Computed values

| compound | space group | theory | remark | result | measured |
|---|---|---|---|---|---|
| BaTiO3(010) [Amm2]/SnO2(100) [P4_2/mnm] junction | - | r2SCAN+rVV10 | - | work of separation 1.50 J/m²; shortest distance across 2.01 Å; interface dipole -1.80 eV | - |
| Au(111) [Fm-3m]/BeSiN2(010) [Pna2_1] junction | - | r2SCAN+rVV10 | this method failed a lab check: work of separation | work of separation 1.24 J/m² | - |
| Mg(10-11) [P6_3/mmc]/Hf3Si2(110) [P4/mbm] junction | - | r2SCAN+rVV10 | - | work of separation 2.64 J/m²; shortest distance across 2.92 Å; contact potential -0.285 eV | - |
| Ta4AlC3(0001) [P6_3/mmc]/Co2FeAl(111) [Fm-3m] junction | - | r2SCAN+rVV10 | - | work of separation 4.66 J/m²; shortest distance across 2.34 Å; contact potential 0.388 eV | - |
| WSi2(001) [I4/mmm]/Ca3AsN(001) [Pnma] interface, lattice match 2 | - | r2SCAN+rVV10 with HSE06 band edges | this method failed a lab check: a barrier's change between two metals on one substrate | electron barrier 1.52 eV; hole barrier 0.115 eV | - |
| HfN(100) [Fm-3m]/Rb2HgO2(001) [I4/mmm] junction | - | r2SCAN+rVV10 | - | shortest distance across 1.84 Å; interface dipole 0.992 eV | - |
| C(0001) [P6_3/mmc]/LiI(100) [Fm-3m] junction | - | r2SCAN+rVV10 | this method failed a lab check: work of separation | work of separation 0.257 J/m² | - |
| MgSc2S4(110) [Fd-3m]/ZrSe3(001) [P2_1/m] junction | - | r2SCAN+rVV10 | - | work of separation 0.268 J/m²; shortest distance across 3.04 Å; interface dipole 0.418 eV | - |
| TlAgTe(100) [Pnma]/MgSc2S4(100) [Fd-3m] heterojunction | - | r2SCAN+rVV10 with HSE06 band edges | - | valence offset (film less substrate) 1.97 eV; conduction offset (film less substrate) 0.239 eV | - |
| rock-salt barium oxide | Fm-3m | DFT-r2SCAN | - | density 5.98 g/cm³; cohesive energy 5.20 eV/atom | density = 6.09 g/cm³ (halite, calculated from molar volume), cohesive energy = 5.09 eV per atom |
| Ir(111) [Fm-3m]/GaBO3(10-14) [R-3c] junction | - | r2SCAN+rVV10 | - | shortest distance across 2.12 Å; interface dipole 0.164 eV | - |
| GeSe(001) [Pnma]/ZnGeN2(010) [Pna2_1] heterojunction | - | r2SCAN+rVV10 with HSE06 band edges | - | valence offset (film less substrate) 1.83 eV; conduction offset (film less substrate) -0.102 eV | - |